[PBEsol+D3(BJ)] O2I (P21/c), neutral I vacancy (4-fold site), 24-atom cell: total spin magnetic moment of the cell = 1 μ_B, largest on-site spin moment = 0.239 μ_B
[HSE] Ba₂FeWO₆ (Fm3̄m), Al incorporated on the Fe sublattice (Al_Fe), substituted fraction x = 1/4: total spin magnetic moment of the cell = 11 μ_B, largest on-site spin moment = 3.611 μ_B
[BLYP] Mg₆InAl (P4/mmm), Mn incorporated on the Mg sublattice (Mn_Mg) (next to 4 In and 8 Mg), substituted fraction x = 1/24 (remark: doubtful): total spin magnetic moment of the cell = 3.168 μ_B
[r²SCAN+D3(BJ)-ATM] Mg₂HfSnO₆ (R3), neutral Mg vacancy (V_Mg) (site 2 of 2), simulation box of 40 atoms: total spin magnetic moment of the cell = 2 μ_B, largest on-site spin moment = 0.325 μ_B